Calculated properties

germanium-I, pair made of substitutional Sn and the H interstitial, at the measured lattice, charge 0, spin 1/2, about C3v symmetry, nucleus: Ge with 4 Ge at 2.45 Å, 4.11 Å from the atom with the most spin, mean of 3 alike
functional: hybrid DFT (HSE06)
remark: this charge is never the stable one; sensitive to the k-mesh; rough, as it's sensitive to the k-mesh; the isotropic part lacks core polarization
⁷³Ge isotropic HF parameter a: -8.58 MHz
⁷³Ge dipolar hyperfine constant T (A∥ = a_iso + 2T): -1.14 MHz